Computed values

r2SCAN meta-GGA predicts that ordered Sn0.75Ge0.25O2 [Immm] (at 600 K) has a third-order force as a percentage of the second-order force for classical thermal displacements of 18, a percent 4-phonon contribution to τ⁻¹ of heat-carrying phonons of 7 and a tunnelling contribution as a percentage of thermal conductivity of 5.
r2SCAN meta-GGA gives Al2GeO4F2 [Pnma] (at 600 K) a third-order force as a percentage of the second-order force for classical thermal displacements of 18, a percent 4-phonon contribution to τ⁻¹ of heat-carrying phonons of 5 and a tunnelling contribution as a percentage of thermal conductivity of 11.
r²SCAN+rVV10 predicts that Zn2Sn2SbP3 [C2] (at 300 K) has a third-order force as a percentage of the second-order force for classical thermal displacements of 18, a percent 4-phonon contribution to τ⁻¹ of heat-carrying phonons of 14 and a tunnelling contribution as a percentage of thermal conductivity of 0.00.
r²SCAN+rVV10 predicts that hexagonal CdS (at 300 K) has a third-order force as a percentage of the second-order force for classical thermal displacements of 23, a percent 4-phonon contribution to τ⁻¹ of heat-carrying phonons of 39 and a tunnelling contribution as a percentage of thermal conductivity of 0.00.
r2SCAN meta-GGA gives ZnP3 [Pmmn] (at 300 K) a third-order force as a percentage of the second-order force for classical thermal displacements of 16, a percent 4-phonon contribution to τ⁻¹ of heat-carrying phonons of 5 and a tunnelling contribution as a percentage of thermal conductivity of 1.
r2SCAN meta-GGA predicts that AgWSbO6 [P-31c] (at 600 K) has a third-order force as a percentage of the second-order force for classical thermal displacements of 21, a percent 4-phonon contribution to τ⁻¹ of heat-carrying phonons of 26 and a tunnelling contribution as a percentage of thermal conductivity of 34.
r2SCAN meta-GGA predicts that SrLa2ZrO6 [R3] (at 300 K) has a third-order force as a percentage of the second-order force for classical thermal displacements of 15, a percent 4-phonon contribution to τ⁻¹ of heat-carrying phonons of 4 and a tunnelling contribution as a percentage of thermal conductivity of 7.
r2SCAN meta-GGA predicts that YWN3 [C2/c] (at 300 K) has a third-order force as a percentage of the second-order force for classical thermal displacements of 13, a percent 4-phonon contribution to τ⁻¹ of heat-carrying phonons of 4 and a tunnelling contribution as a percentage of thermal conductivity of 5.
r2SCAN meta-GGA gives La2Zn2SbAsO2 [P4mm] (at 600 K) a third-order force as a percentage of the second-order force for classical thermal displacements of 26, a percent 4-phonon contribution to τ⁻¹ of heat-carrying phonons of 14 and a tunnelling contribution as a percentage of thermal conductivity of 9.
r²SCAN+rVV10 predicts that Ba2AlSbSe5 [Cmc21] (at 300 K) has a third-order force as a percentage of the second-order force for classical thermal displacements of 20, a percent 4-phonon contribution to τ⁻¹ of heat-carrying phonons of 17 and a tunnelling contribution as a percentage of thermal conductivity of 28.
r²SCAN+U predicts that Mg2VO3 [Immm] (at 600 K) has a third-order force as a percentage of the second-order force for classical thermal displacements of 20, a percent 4-phonon contribution to τ⁻¹ of heat-carrying phonons of 13 and a tunnelling contribution as a percentage of thermal conductivity of 3.
r2SCAN meta-GGA predicts that CdBeS2 [I-42d] (at 300 K) has a third-order force as a percentage of the second-order force for classical thermal displacements of 19, a percent 4-phonon contribution to τ⁻¹ of heat-carrying phonons of 9 and a tunnelling contribution as a percentage of thermal conductivity of 1.
r2SCAN meta-GGA predicts that Nb2Co2GaSb [I-42d] (at 300 K) has a third-order force as a percentage of the second-order force for classical thermal displacements of 11, a percent 4-phonon contribution to τ⁻¹ of heat-carrying phonons of 3 and a tunnelling contribution as a percentage of thermal conductivity of 2.
r2SCAN meta-GGA gives Ti2Pt2GaSb [I-42d] (at 600 K) a third-order force as a percentage of the second-order force for classical thermal displacements of 21, a percent 4-phonon contribution to τ⁻¹ of heat-carrying phonons of 7 and a tunnelling contribution as a percentage of thermal conductivity of 4.
r2SCAN meta-GGA gives DyPtSb [F-43m] (at 300 K) a third-order force as a percentage of the second-order force for classical thermal displacements of 16, a percent 4-phonon contribution to τ⁻¹ of heat-carrying phonons of 8 and a tunnelling contribution as a percentage of thermal conductivity of 1.
r2SCAN meta-GGA predicts that GaCr3HfSe8 [R3m] (at 600 K) has a third-order force as a percentage of the second-order force for classical thermal displacements of 24, a percent 4-phonon contribution to τ⁻¹ of heat-carrying phonons of 7 and a tunnelling contribution as a percentage of thermal conductivity of 4.
r2SCAN meta-GGA gives cubic BP (at 600 K) a third-order force as a percentage of the second-order force for classical thermal displacements of 15, a percent 4-phonon contribution to τ⁻¹ of heat-carrying phonons of 6 and a tunnelling contribution as a percentage of thermal conductivity of 0.00.
r2SCAN meta-GGA predicts that Ba2YF7 [P21/c] (at 300 K) has a third-order force as a percentage of the second-order force for classical thermal displacements of 20, a percent 4-phonon contribution to τ⁻¹ of heat-carrying phonons of 11 and a tunnelling contribution as a percentage of thermal conductivity of 34.
r2SCAN meta-GGA predicts that AgBS2 [I-42d] (at 300 K) has a third-order force as a percentage of the second-order force for classical thermal displacements of 17, a percent 4-phonon contribution to τ⁻¹ of heat-carrying phonons of 24 and a tunnelling contribution as a percentage of thermal conductivity of 11.
r²SCAN+U predicts that NiCO3 [R-3c] (at 300 K) has a third-order force as a percentage of the second-order force for classical thermal displacements of 12, a percent 4-phonon contribution to τ⁻¹ of heat-carrying phonons of 6 and a tunnelling contribution as a percentage of thermal conductivity of 2.
r2SCAN meta-GGA predicts that perovskite-type CuTa2O6 [Pmmm] (at 300 K) has a third-order force as a percentage of the second-order force for classical thermal displacements of 15, a percent 4-phonon contribution to τ⁻¹ of heat-carrying phonons of 8 and a tunnelling contribution as a percentage of thermal conductivity of 6.
r2SCAN meta-GGA predicts that beta-NaGaO2 (at 300 K) has a third-order force as a percentage of the second-order force for classical thermal displacements of 19, a percent 4-phonon contribution to τ⁻¹ of heat-carrying phonons of 7 and a tunnelling contribution as a percentage of thermal conductivity of 4.
r²SCAN+rVV10 gives Ba3AlP3 [Cmce] (at 300 K) a third-order force as a percentage of the second-order force for classical thermal displacements of 20, a percent 4-phonon contribution to τ⁻¹ of heat-carrying phonons of 6 and a tunnelling contribution as a percentage of thermal conductivity of 12.
r2SCAN meta-GGA gives BeS [P42/mnm] (at 300 K) a third-order force as a percentage of the second-order force for classical thermal displacements of 17, a percent 4-phonon contribution to τ⁻¹ of heat-carrying phonons of 5 and a tunnelling contribution as a percentage of thermal conductivity of 0.00.